DFT results

Formula  Functional  Shortest interatomic distance to Zr at the top of the lowest hopping barrier [Å]  Perpendicular height at the transition state for the most favourable hop, referenced to the clean surface's highest atom [Å]  abs(m_s) of the adatom from Hirshfeld partitioning, saddle point of the lowest-barrier hop [Bohr magnetons]
phosphorus adatom on zirconium (0001)  PBEsol  2.53  1.81  0.00